Simulation summary

r²SCAN+rVV10 predicts that an adatom of O on free-standing monolayer GeS (puckered) (remark: the carrier is lower when delocalised; the same atoms are lower as another defect; one charge is never the lowest in HSE06 (negative U); such values missed their lab check) has a transition level above valence band (+1/0) of -0.70 eV, a transition level below conduction band (+1/0) of 2.68 eV and a transition level relative to the vacuum level (+1/0) of -6.03 eV.
r²SCAN with HSE06 band edges gives a substitutional iridium dopant (IrSi) in Si (remark: spin-orbit coupling matters here, and is left out; less sure for a partly filled d or f shell) a transition level above valence band (+1/0) of 0.63 eV and a transition level below conduction band (+1/0) of 0.51 eV. Experimentally, Si (Fd-3m) has a defect level below the conduction band of 0.62 eV (for Ir, donor, substitutional, DLTS).
HSE06 predicts that substitutional carbon on the nitrogen site (CN) in β-Si3N4 (N site in a shell of 3 Si, mean radius 1.74 Å, charge states 0 and -1 with net moments of 1 μB and 0 μB respectively, the 0 state being metastable) has a transition level above valence band (0/-1) of 1.98 eV and a transition level below conduction band (0/-1) of 3.79 eV.
G0W0@r²SCAN + r²SCAN+rVV10 relaxation energies gives substitutional magnesium on the boron site (MgB) in hexagonal BN (remark: the host's gap may be too narrow; not converged with the cell's size; not checked against measurements) a transition level above valence band (0/-1) of 2.35 eV.
HSE06 predicts that substitutional copper on the zirconium site (CuZr) in ZrO2 (space group Pca21) (remark: less sure for a partly filled d or f shell; the host's gap may be too narrow; this method missed its lab check) has a transition level above valence band (-2/-3) of 3.86 eV and a transition level below conduction band (-2/-3) of 1.66 eV.
DD-r²SCAN gives an interstitial hydrogen atom complexed with substitutional magnesium on the silicon site (H_i–Mg_Si) in α-quartz SiO2 (space group P3221) (overall spin moment 0 μB when the defect charge is +1, 1 μB when it is 0, metastable arrangement when it is +1) (remark: it has rearranged away from the named sites) a transition level above valence band (+1/0) of 2.77 eV and a transition level below conduction band (+1/0) of 7.81 eV.
DD-RSH-CAM predicts that Sc on C's site in 4H-SiC (space group P63mc) (on the 2b site with 4 Si neighbours at a mean 1.88 Å) (remark: less sure for a partly filled d or f shell; a charge may not be stable; a lower state may be missing; this method missed its lab check) has a transition level above valence band (+4/+3) of 0.11 eV and a transition level below conduction band (+4/+3) of 3.23 eV.
DD-RSH-CAM predicts that substitutional gallium on the yttrium site (GaY) in cubic Y2O3 (space group Ia-3) (lattice site of multiplicity 8 and Wyckoff letter a, bonded to 6 O, bond lengths averaging 2.28 Å) (remark: the host's gap may be too wide) has a transition level above valence band (+4/+3) of 0.94 eV, a transition level below conduction band (+4/+3) of 6.14 eV, a transition level above valence band (0/-2) of 5.75 eV and a transition level below conduction band (0/-2) of 1.34 eV.
r²SCAN with HSE06 band edges predicts that substitutional silver on the indium site (AgIn) in GaInZnO4 (space group R3m) (remark: less sure for a partly filled d or f shell; a charge may not be stable; the host's gap may be too narrow) has a transition level above valence band (-1/-2) of 2.93 eV and a transition level below conduction band (-1/-2) of 0.10 eV.
HSE06 gives substitutional Al on the Ga site in freestanding GaTe monolayer (remark: the defect holds the carrier little better than the perfect sheet does; such values missed their lab check) a transition level above valence band (+1/0) of -0.29 eV, a transition level below conduction band (+1/0) of 2.46 eV and a transition level relative to the vacuum level (+1/0) of -6.02 eV.
DD-r²SCAN gives interstitial Mo in wurtzite GaN (space group P63mc) (net spin 2 μB at charge +2 and 1 μB at charge +1) a transition level above valence band (+2/+1) of 2.69 eV and a transition level below conduction band (+2/+1) of 1.00 eV.
DD-RSH-CAM gives substitutional nitrogen on the oxygen site (NO) in ZrHfO4 (space group Cmmm) (Wyckoff 4g, CN = 1 (Hf) + 2 (Zr), ⟨d⟩ = 2.10 Å) (remark: an unsure finite-size correction; this method missed its lab check) a transition level above valence band (+5/0) of 2.37 eV and a transition level below conduction band (+5/0) of 4.08 eV.
r²SCAN+rVV10 with spin–orbit coupling gives Sb on Sn's site in free-standing monolayer SnO (remark: one charge is never the lowest in HSE06 (negative U); such values missed their lab check) a transition level above valence band (+1/0) of 2.15 eV, a transition level below conduction band (+1/0) of 1.26 eV, a transition level relative to the vacuum level (+1/0) of -3.71 eV, a transition level above valence band (0/-1) of 2.33 eV, a transition level below conduction band (0/-1) of 1.07 eV and a transition level relative to the vacuum level (0/-1) of -3.53 eV.
HSE06 + a hydrogenic model with r²SCAN's band mass predicts that substitutional lanthanum on the cadmium site (LaCd) in zinc-blende CdS (remark: less sure for a partly filled d or f shell; this method missed its lab check) has a transition level above valence band (+1/0) of 2.08 eV and a transition level below conduction band (+1/0) of 0.03 eV.
HSE06 predicts that substitutional tin on the phosphorus site (SnP) in zinc-blende BP (space group F-43m) (remark: not checked against measurements) has a transition level above valence band (0/-1) of 0.46 eV and a transition level below conduction band (0/-1) of 1.50 eV.
HSE06 predicts that Ag on Ga's site in beta-Ga2O3 (space group C2/m) (on the Ga site with 6 O neighbours at a mean 2.00 Å, net spin 1 μB at charge +1 and 2 μB at charge 0) has a transition level above valence band (+1/0) of 1.05 eV and a transition level below conduction band (+1/0) of 3.16 eV.
PBEsol on r²SCAN geometries predicts that interstitial Ru in amorphous In2O3 (average of the lowest-energy sites of the cells) (remark: not checked against measurements; a learned potential made the glass; charge or spin leaves the guest in some cells; inside a band) has a transition level above valence band (0/-1) of 2.56 eV.
r2SCAN predicts that substitutional nitrogen on the oxygen site (NO) in monoclinic HfO2 (O site in a shell of 3 Hf, mean radius 2.08 Å, charge states +5 and +4 with net moments of 0 μB and 1 μB respectively) (remark: it has rearranged away from the named sites; an unsure charge correction; one charge would lose its carrier to a band; the host itself traps this carrier about as well; this method missed its lab check) has a transition level above valence band (+5/+4) of -0.17 eV and a transition level below conduction band (+5/+4) of 4.76 eV.
DD-RSH-CAM gives substitutional chlorine on the nitrogen site (ClN) in Al3YN4 (space group Cm) (ordered compound, not a random alloy, Wyckoff site 2a, 4 × Al at d_avg = 2.02 Å) (remark: a lower state may be missing) a transition level above valence band (+2/0) of 4.17 eV and a transition level below conduction band (+2/0) of 0.10 eV.
r2SCAN gives a gallium-site vacancy (VGa) in GaAs (spin state with total moment 2 μB for defect charge -1 and 1 μB for defect charge -2) (remark: this method missed its lab check) a transition level above valence band (-1/-2) of 0.38 eV and a transition level below conduction band (-1/-2) of 0.58 eV.
r²SCAN with HSE06 band edges gives substitutional tungsten on the lithium site (WLi) in ferroelectric NbLiO3 (remark: spin-orbit coupling matters here, and is left out; less sure for a partly filled d or f shell; a charge may not be stable; the host's gap is unsure) a transition level above valence band (+4/+3) of 3.59 eV, a transition level below conduction band (+4/+3) of 1.44 eV, a transition level above valence band (+3/+2) of 3.71 eV, a transition level below conduction band (+3/+2) of 1.32 eV, a transition level above valence band (+2/+1) of 3.81 eV and a transition level below conduction band (+2/+1) of 1.22 eV.
HSE06 on r²SCAN geometries predicts that Cu interstitial in hydrogenated amorphous silicon carbonitride (a-SiCN:H, 39 at.% H) (average of the lowest-energy sites of the cells) (remark: not checked against measurements; the glass is a bond-switching model; an electronic state is unsure; inside a band) has a transition level above valence band (+2/+1) of -0.32 eV.
HSE06 predicts that interstitial Ni in 2H-WSe2 (space group P63/mmc) (remark: a lower state may be missing; less sure for a partly filled d or f shell; this method missed its lab check) has a transition level above valence band (+1/0) of 0.53 eV and a transition level below conduction band (+1/0) of 0.99 eV.
r2SCAN predicts that one N atom replacing one O atom in amorphous In-Ga-Zn oxide (In:Ga:Zn atomic ratio 1:3:2) (original local environment of the O site: 1 Ga at 1.79 Å, 2 Zn at 1.94 and 2.10 Å, 1 In at 2.41 Å) (remark: a learned potential made the glass; not checked against measurements, and a related check on crystals missed; one site in one model; includes a lasting rearrangement of the glass) has a transition level above valence band (+1/-1) of 0.93 eV.
r²SCAN with HSE06 band edges predicts that an interstitial copper atom (Cu_i) in hexagonal La2O3 (remark: a lower state may be missing; less sure for a partly filled d or f shell; r2SCAN misplaces the host's 4f levels; the host's gap may be too narrow) has a transition level above valence band (+3/+2) of 1.12 eV, a transition level below conduction band (+3/+2) of 4.17 eV, a transition level above valence band (+2/+1) of 1.40 eV, a transition level below conduction band (+2/+1) of 3.89 eV, a transition level above valence band (+1/-1) of 4.00 eV and a transition level below conduction band (+1/-1) of 1.29 eV.
r²SCAN+rVV10 with HSE06 band edges + a hydrogenic model with r²SCAN's band mass predicts that substitutional silicon on the arsenic site (SiAs) in InAs (remark: spin-orbit coupling matters here, and is left out; this method missed its lab check) has a transition level above valence band (0/-1) of 0.02 eV and a transition level below conduction band (0/-1) of 0.40 eV. Experiment gives InAs (F-43m) a defect level above the valence band of 20 meV (for Si, acceptor, As site) and a defect level above the valence band of 0.02 eV (for Si, acceptor).
HSE06 predicts that Mg_Mo defect in a free-standing 2H-MoS2 monolayer (remark: such values missed their lab check) has a transition level above valence band (+1/0) of 0.17 eV, a transition level below conduction band (+1/0) of 2.05 eV, a transition level relative to the vacuum level (+1/0) of -6.20 eV, a transition level above valence band (0/-1) of 1.10 eV, a transition level below conduction band (0/-1) of 1.12 eV and a transition level relative to the vacuum level (0/-1) of -5.27 eV.
DD-RSH-CAM gives substitutional platinum on the aluminum site (PtAl) in Al7GaN8 (space group Cm) (ordered compound, not a random alloy, Wyckoff site 2a, 4 × N at d_avg = 1.90 Å) (remark: spin-orbit coupling matters here, and is left out; less sure for a partly filled d or f shell) a transition level above valence band (+2/+1) of 0.87 eV, a transition level below conduction band (+2/+1) of 5.12 eV, a transition level above valence band (+1/0) of 1.83 eV, a transition level below conduction band (+1/0) of 4.16 eV, a transition level above valence band (0/-1) of 3.33 eV and a transition level below conduction band (0/-1) of 2.66 eV.
rev-vdW-DF2 gives a vacancy of P in free-standing monolayer phosphorene (remark: depends on the cell's size; such values missed their lab check) a transition level above valence band (+1/0) of -0.32 eV, a transition level below conduction band (+1/0) of 1.11 eV and a transition level relative to the vacuum level (+1/0) of -5.48 eV.
HSE06 on r²SCAN geometries gives a single Mg atom inserted into the a-Si:H network at 10 at.% H (average of the lowest-energy sites of the cells) (remark: not checked against measurements; a learned potential made the glass) a transition level above valence band (+2/0) of 0.42 eV.
DD-RSH-CAM gives substitutional carbon on the oxygen site (CO) in rhombohedral TiBaO3 (remark: a charge may not be stable) a transition level above valence band (+4/+1) of 3.45 eV and a transition level below conduction band (+4/+1) of 1.85 eV.
r²SCAN with HSE06 band edges predicts that substitutional nickel on the indium site (NiIn) in InN (remark: an unsure finite-size correction; less sure for a partly filled d or f shell; a charge may not be stable; this method missed its lab check) has a transition level above valence band (+3/0) of 0.17 eV and a transition level below conduction band (+3/0) of 0.51 eV.